compound; space group; case; functional; refractive index at 589 nm, if that lies below the direct gap; birefringence at 589 nm, if that lies below the direct gap
Ba₅(BO₃)₃Br; C222₁; gap: HSE06, wavelength: 589, thickness: 500; r²SCAN with independent particles and HSE06's gap, at 589 nm; 1.78; 0.007
InAlO₃; P6₃/mmc; gap: G0W0, wavelength: 589, thickness: 500; r²SCAN with independent particles and G0W0's gap, at 589 nm; 1.82; 0.043